We ran r2SCAN meta-GGA on an O atom (neighbours Ga at 1.81 Å (which has 4 O), Ga at 1.91 Å (6 O), In at 2.23 Å (6 O); H at 2.10 Å; 2.1 Å from the defect) at interstitial H (charge 0; as H on metal; nearest metals Zn at 1.7 Å, Ga at 2.2 Å, Ga at 2.7 Å, In at 2.9 Å and Zn at 3.2 Å) in a-InGaZnO4 model prepared by cooling at 3 K/ps (remark: a learned potential made the glass; this form is never the stable one in HSE06) and found that its Ns↑ − Ns↓ in the atom's PAW sphere is 0.005 electrons and its p contribution to the atom's net spin in its projector augmented-wave (PAW) sphere is 0.111 electrons. We ran r2SCAN meta-GGA on an H atom (neighbours Ga at 1.68 Å (which has 4 O), Ga at 2.00 Å (4 O); nearest O at 2.48 and 2.52 Å) at an O vacancy holding one H (charge 0; as H on metal; the missing O was bonded to 3 Ga; nearest metals Ga at 1.8 Å, Ga at 2.0 Å, Ga at 2.6 Å, Ga at 2.7 Å and Ga at 3.0 Å) in amorphous Ga2O3 (a-Ga2O3) (remark: a learned potential made the glass; it may ionize in a larger cell; this form is never the stable one in HSE06) and found that its Ns↑ − Ns↓ in the atom's PAW sphere is 0.003 electrons.